## a-HfO2 (6.7 F/nm²), surface Hf atom (bonded to 5 O and F, and to C of the adsorbate; 3.3 Å below the adsorbate-free surface's top heavy atom) beside intact adsorbed GaMe3, adsorbate coverage of 0.84 per nm²
HSE06 ΔSCF on r2SCAN+rVV10 geometries results
remark: its lab check passed, but had no case like this; one small patch, and a learned potential made the glass; the surface is metastable, as it has a lower form; its calibration, in a metal, may not carry over; less sure for a transition metal in a compound
BE(Hf 4f7/2) relative to E_vac of the surface prior to adsorption (single-line experimental calibration): 22.71 eV

## GaN (P63mc) with Sn on 2.78% of the N sites (1.2×10²¹ cm⁻³), periodic array of neutral dopants, at the undoped r2SCAN lattice, no spin-orbit coupling
HSE06 on r2SCAN geometries results
remark: not checked against measurements
total magnetic moment per dopant: 1 μ_B
Sn local moment: 0.32 μ_B
magnetic moment μNN on the neighbors of Sn: 0.17 μ_B

## rutile TiO2 (P42/mnm), Ti-site Ni, charge +2, spin 1, about Cs symmetry, nucleus: Ti with 6 O at 1.81 to 2.20 Å, 2.2 Å from the atom with the most spin
PBEsol on HSE06 geometries results
remark: not checked against measurements; a lower, rearranged state exists; the ground state is unsure; not a gapped ground state in this method; the sign means little, as η is near 1
quadrupole coupling constant eQV_zz/h for titanium-47: -20.8 MHz

## amorphous oxide of In and Zn in the atomic ratio 1:2, O atom (bonded to 1 In and 3 Zn; 2.99 Å from the defect) at an O vacancy holding two H (charge 0; as two H on metals; the missing O was bonded to 2 In and 1 Zn; nearest metals Zn at 1.8 Å, In at 1.9 Å, In at 2.4 Å, In at 3.1 Å and Zn at 3.6 Å)
r2SCAN results
remark: such values missed their lab check; a learned potential made the glass
¹⁷O quadrupole coupling constant (C_Q): 2.90 MHz
electric field gradient asymmetry parameter: 0.48

## amorphous oxide of In and Zn in the atomic ratio 1:5, In atom (bonded to 5 O; 3.17 Å from the defect) at interstitial H (charge +1; as a hydroxyl; nearest metals Zn at 2.3 Å, Zn at 2.4 Å, Zn at 2.5 Å, Zn at 2.6 Å and Zn at 3.1 Å)
r2SCAN results
remark: not checked against measurements; a learned potential made the glass; without the cell's charged background, about 0.2 eV higher per unit of positive charge; with the core hole its sign may differ
initial-state contribution to the In 1s binding energy shift from the average over In atoms in the defect-free film: 0.21 eV
defect-induced initial-state shift in the In 1s binding energy of the same atom: 0.01 eV

## OH-terminated α-cristobalite SiO2(101) with 4.9 OH nm⁻² as single silanols, reaction O-H* + AlH3(NEtMe2) → O-AlH2(NEtMe2)* + H2 (first ligand exchange), calculated in a cell of 1.63 square nanometers
r2SCAN+rVV10 results
energy of the slab's highest occupied state with respect to vacuum after reaction and desorption of any gaseous byproduct: -6.80 eV
slab LUMO energy relative to vacuum after the reaction step (any gaseous product removed): -0.86 eV
reaction-induced change in the cell's outward surface dipole, with any gaseous byproduct removed, relative to the surface before the step: 0.69 e Å

## the aqueous reaction H3PO4 + Al(OH)2(PH2)(H2O) → P(O)(OH)2(OAl(OH)2(H2O)) + PH3, undissociated molecules at 1 mol/L in pure water, no explicit solvent
ωB97M-V/SMD//B3LYP-D4 results
remark: checked against only a few measurements
free energy of reaction ΔGr (T = 25 °C): -132.4 kJ/mol
ΔE_elec of reaction: -139.7 kJ/mol

## HF-induced splitting of GaCl2(H2O)-NHGa(OH)2(H2O) (GaN model cluster) at its Ga–N bond under aqueous conditions, extra explicit waters: 3, etchant: 1 M, path: new group binds to the metal first
r2SCAN-D4/SMD//B3LYP-D4 results
remark: this method missed its lab check; includes the metal's uptake of water; the metal may hold too few waters; forms with a further bridge, which can be much lower, were left out
ΔGRC relative to isolated reactants (T = 25 °C): -12.7 kJ/mol
free energy of the Ga–F bond-forming transition state TS1 relative to the isolated reactants at 25 °C: 7.6 kJ/mol
relative free energy of the pre-cleavage intermediate carrying a new non-aqua ligand on the metal (25 °C, sum of isolated reactants set to zero): -21.9 kJ/mol
free energy of the second transition state (Ga–N bond breaking) relative to the isolated reactants at 25 °C: 36.3 kJ/mol
ΔG of the product complex vs. separated reactants (25 °C): -44.7 kJ/mol